When HfSn2S6 (P-3m1) is calculated with r2SCAN+D3(BJ), the a is 3.645 Å and the cell parameter along the c axis is 17.75 Å.